Simulation summary

Compound & Symmetry & Theory & Share of polar phonons in the pure crystal's scattering of holes at 900 K [%] & Ratio of the best axis's peak power factor with holes at 900 K by AMSET to the worst axis's at that doping & Peak power factor with holes at 900 K by AMSET along the best axis [μW/(cm K²)] & Conductivity with 10¹⁹ holes per cm³ at 900 K by AMSET [S/cm] & Mobility with 10¹⁹ holes per cm³ at 900 K by AMSET [cm²/(V s)] \\
\hline
ordered Mg0.25Zn0.75O & #8 & AMSET without the carriers' screening of phonons (r2SCAN's bands fitted to HSE06's, with spin-orbit coupling) & 90 & 2.1 & 8.8 & 2 & 1 \\
Mg2GeSe4 & #62 & AMSET without the carriers' screening of phonons (r2SCAN's bands fitted to HSE06's, with spin-orbit coupling) & 97 & 3.3 & 6.3 & 3 & 2 \\